## bond scission in CH₃Br* yielding CH₃* + Br* on Si-terminated HfSi(210) (axes chosen so that b < c < a)
rev-vdW-DF2 results
C-Br distance in the transition state (breaking bond): 2.49 Å
magnitude of the transition state's imaginary frequency (rigid slab): 312 cm-1
net Bader charge on the adsorbate in the transition state: -0.40 e
zero-point correction to the forward barrier: -0.08 eV